First-principles data

With DD-r2SCANH with spin-orbit coupling, we obtain for Mg₂BaO₃ [P3̄m1] a difference between the lowest direct and fundamental band gaps (E_dir − Eg) in DD-r2SCANH of 0.37 eV.
Calculations on orthorhombic CaHfO3 [Pnma] with DD-r2SCANH with spin-orbit coupling yield a difference between the lowest direct and fundamental band gaps (E_dir − Eg) in DD-r2SCANH of 0.00 eV.
With DD-r2SCANH with spin-orbit coupling, we obtain for Ca3PI3 [I4132] a difference between the lowest direct and fundamental band gaps (E_dir − Eg) in DD-r2SCANH of 0.00 eV.